We ran AM05 on WCr4C4N in R-3m and found that its N(E) within ~0.2 eV of E_F is 0.879 states/eV per atom, its spin polarisation near the Fermi level is 41.06 % and its maximum atom-resolved spin moment is 1.886 Bohr magnetons. We ran r²SCAN on CuLi7 in Cmmm (+1.5% shear strain between [010] and [100]) and found that its N(E) within ~0.2 eV of E_F is 0.348 states/eV per atom, its strain-induced change in total energy is 0.072 meV per atom and its σ_shear is 0.134 GPa. When PtFeF6 in R-3 is calculated with MVS, the N(E) within ~0.2 eV of E_F is 0.317 states/eV per atom, the spin polarisation near the Fermi level is -100 % and the maximum atom-resolved spin moment is 4.092 Bohr magnetons. We ran PBEsol on Ta2Ru in C2/m (-1.2% uniaxial strain along [100]) and found that its N(E) within ~0.2 eV of E_F is 0.706 states/eV per atom, its strain-induced change in total energy is 1.535 meV per atom and its applied uniaxial stress (σ > 0 for tension) is -2.511 GPa. We ran LDA on Ga2La in P6/mmm and found that its N(E) within ~0.2 eV of E_F is 0.538 states/eV per atom and its average v_F is 4.804 10⁵ m/s. When Bi2Te3-type In2Te3 in R-3m (+6.75% shear strain between [1-100] and [11-20]) is calculated with r2SCAN+D4, the N(E) within ~0.2 eV of E_F is 0.259 states/eV per atom. When Ge3Si3C4 in R3m is calculated with GFN1-xTB (tight binding) (remark: doubtful: it relaxed to a cell whose proportions differ from the given one's by over 8%), the N(E) within ~0.2 eV of E_F is 0.298 states/eV per atom. We ran HSE06 on Cu3AuMg2 in R-3m and found that its N(E) within ~0.2 eV of E_F is 0.322 states/eV per atom. We ran SCAN+rVV10 on Au5La in P6/mmm and found that its N(E) within ~0.2 eV of E_F is 0.431 states/eV per atom. When Sc4Sb2PTe in P4/mmm is calculated with r²SCAN, the N(E) within ~0.2 eV of E_F is 0.263 states/eV per atom. We ran LDA (VWN) on Mo3Ta2V2 in C2/m and found that its N(E) within ~0.2 eV of E_F is 0.771 states/eV per atom. When Sn2ZrSe6 in P-31m is calculated with rev-vdW-DF2, the N(E) within ~0.2 eV of E_F is 0.290 states/eV per atom. We ran PBEsol on Ti4O5 in I4/m (+1% uniaxial strain along [001]) and found that its N(E) within ~0.2 eV of E_F is 0.418 states/eV per atom, its strain-induced change in total energy is 1.407 meV per atom and its applied uniaxial stress (σ > 0 for tension) is 4.555 GPa. When RhTa3 in Cmcm is calculated with PBEsol, the N(E) within ~0.2 eV of E_F is 0.798 states/eV per atom, the G_VRH is 85.02 GPa, the E_VRH is 227.3 GPa, the Poisson's ratio (Hill) is 0.337, the polycrystalline longitudinal sound velocity is 4.606 km s⁻¹ and the v_t (polycrystal) is 2.285 km s⁻¹. When HfAgSi2 in P4/nmm is calculated with MS0, the N(E) within ~0.2 eV of E_F is 0.389 states/eV per atom. When Cu5Sn in Cmmm (at 12 GPa) is calculated with r²SCAN, the N(E) within ~0.2 eV of E_F is 0.262 states/eV per atom.